SiClOCH3_ad → CH3O_ad + SiCl_ad on ZrSi2(021) (Si-term., c < a < b)
functional: RPBE//rev-vdW-DF2
remark: the barrier may be too low, as DFT didn't follow the whole path
barrier height from the adsorbed reactant to the transition state: 0.87 eV

the reaction AlH(CH3)2* → Al(CH3)2* + H* on Al-terminated Al3Ti(110) precovered with 10.0 Cl per nm², 1.4 nm² cell
functional: optB88-vdW//rev-vdW-DF2
remark: the same calculation in rev-vdW-DF2 missed its lab check on clean surfaces' barriers; the surface itself rearranges; an adsorbed state may be short-lived; the layer has a lower arrangement that the search missed; the barrier may be far too high, as the path may not begin at the reactant's lowest pose; the saddle has no imaginary mode on a rigid slab; may include a further rebuilding of the surface
barrier height from the adsorbed reactant to the transition state: 0.41 eV

the reaction Al(CH3CH(CH2)CH3)3* → Al(CH3CH(CH2)CH3)2* + CH3CH(CH2)CH3* on Al-terminated RuAl(100) precovered with 1.2 chd per nm², 1.61 nm² cell, chd: 1,3-cyclohexadiene
functional: optB88-vdW//rev-vdW-DF2
remark: the same calculation in rev-vdW-DF2 missed its lab check on clean surfaces' barriers; the path may rise further; only an estimate, as no saddle converged
barrier height from the adsorbed reactant to the transition state: 0.09 eV

AlCl2* dissociating to AlCl* + Cl* on Al/Cu-terminated η2-CuAl(001) (b < c < a)
functional: rev-vdW-DF2
remark: this method missed its lab check
barrier height from the adsorbed reactant to the transition state: 0.42 eV

Al(CH3)F2* → Al(CH3)F* + F* on Pt(111)
functional: RPBE//rev-vdW-DF2
remark: a bond is so stretched that an adsorbate may be little more than its pieces; the top lies below the separated reactants or products
barrier height from the adsorbed reactant to the transition state: 1.47 eV

bond scission in adsorbed SiIN(CH3)2 yielding SiN(CH3)2* + I* on the Si/Ti-terminated (131) plane of the C54 polymorph of TiSi2 (Miller indices for a < b < c)
functional: optB88-vdW//rev-vdW-DF2
remark: the same calculation in rev-vdW-DF2 missed its lab check; a bond is so stretched that an adsorbate may be little more than its pieces
barrier height from the adsorbed reactant to the transition state: 0.38 eV

Al(CH3)Cl* → AlCl* + CH3* on Co(0001)
functional: RPBE//rev-vdW-DF2
barrier height from the adsorbed reactant to the transition state: 0.45 eV

reaction Al(CH3)3* → Al(CH3)2* + CH3* on Ru(10-15) precovered with 2.4 Me-amd per nm², 1.69 nm² cell, Me-amd: N,N'-dimethylacetamidinate
functional: r²SCAN+rVV10//rev-vdW-DF2
remark: the same calculation in rev-vdW-DF2 missed its lab check on clean surfaces' barriers; an adsorbed state may be short-lived; it may split as it lands; the barrier may be far too high, as the path may not begin at the reactant's lowest pose
barrier height from the adsorbed reactant to the transition state: 0.54 eV

O2* → 2 O* on CO-precovered Rh(111) (9.9 CO/nm²), 1.01 nm² cell
functional: RPBE//rev-vdW-DF2
remark: the reactant is unbound in this method, so this means little
barrier height from the adsorbed reactant to the transition state: 0.22 eV

CH3OH(a) → CH3O(a) + H(a) on the Mo(110) surface with a preadsorbed oxygen density of 8.0 atoms/nm², 1.12 nm² cell
functional: optB88-vdW//rev-vdW-DF2
remark: the same calculation in rev-vdW-DF2 missed its lab check on clean surfaces' barriers
barrier height from the adsorbed reactant to the transition state: 0.70 eV
transition-state energy relative to the separately adsorbed products: 1.91 eV
ΔΔE_TS (covered − clean, each vs. gas phase): 0.30 eV

the reaction H2O* → OH* + H* on Ir(111) precovered with 1.9 (MeCp) per nm², 1.61 nm² cell
functional: rev-vdW-DF2
remark: this method missed its lab check on clean surfaces' barriers
barrier height from the adsorbed reactant to the transition state: 0.70 eV
transition-state energy relative to the separately adsorbed products: 0.59 eV

the reaction NiCp(NO)* → Ni(cyclo[CCHCHCHCH])(NO)* + H* on Ni/Si-terminated NiSi(111) precovered with 4.3 I per nm², 1.16 nm² cell
functional: RPBE//rev-vdW-DF2
remark: the layer rearranges into a higher form than its reference, and a lower one may exist; the barrier may be too high, as the path starts above the reactants' lowest state
barrier height from the adsorbed reactant to the transition state: 2.25 eV

dissociation of adsorbed Zr(C2H5)Br3 into adsorbed ZrBr3 and C2H5 on the Al-terminated (110) surface of D0₂₃ ZrAl3
functional: optB88-vdW//rev-vdW-DF2
remark: the same calculation in rev-vdW-DF2 missed its lab check
barrier height from the adsorbed reactant to the transition state: 0.56 eV

dissociation of adsorbed SiH3CH3 into adsorbed CH3 and SiH3 on the Si-terminated (112) surface of tetragonal MoSi2 carrying 16.9 F atoms per nm², 1.24 nm² cell
functional: rev-vdW-DF2
remark: this method missed its lab check on clean surfaces' barriers; the surface itself rearranges; the layer has a lower arrangement that the search missed; the layer rearranges into a higher form than its reference, and a lower one may exist; may include a further rebuilding of the surface
barrier height from the adsorbed reactant to the transition state: 3.51 eV

HfH(NH2)F(ads) → Hf(NH2)F(ads) + H(ads) on HfN(100) with mixed Hf/N termination
functional: rev-vdW-DF2
remark: this method missed its lab check
barrier height from the adsorbed reactant to the transition state: 0.68 eV

SiH2I2(ads) → SiH2I(ads) + I(ads) on NbSi2(10-12) (Si termination, Si precoverage 13.7 nm⁻²), 1.53 nm² cell
functional: RPBE//rev-vdW-DF2
remark: the layer has a lower arrangement that the search missed; the reactant is unbound in this method, so this means little
barrier height from the adsorbed reactant to the transition state: 0.43 eV